Calculated properties

Crystal  Symmetry  Method  Remark  Magnetic moment [μB per atom]
CdEu4STe4  #160  r²SCAN  -  2.80
BiMnLaO6  #149  r²SCAN+rVV10  not the ground state  0.33
BaLaV2O5  P4/mmm  HSE  -  0.55
NdCd3  #225  PBEsol+U  not the ground state; doubtful: the run may have ended in a false, metastable or unconverged electronic or spin state  1.00